{"formula": "Mg on the Si site at the (114)[1-10] symmetric tilt grain boundary in C11b WSi2", "case": "one solute atom per 0.82 nm²", "xc": "PBEsol", "remark": "not checked against measurements", "segregation energy from a substitutional site in bulk WSi2 (negative if bound) (most stable site) [eV]": -0.32}
{"formula": "Al substituted for Si at the coincidence interface of tetragonal WSi2(110) and the Si-terminated 3C-SiC(111) surface", "case": "substituting on the most open Si site, one solute atom per 0.71 nm², matched at 4:9 surface cells, rotated by 0.2°, SiC strained by -1.7% and -2.5%", "xc": "r²SCAN", "remark": "not checked against measurements; an idealized interface, with no sites tried inside the SiC", "segregation energy from a substitutional site in bulk WSi2 (negative if bound) [eV]": 0.58}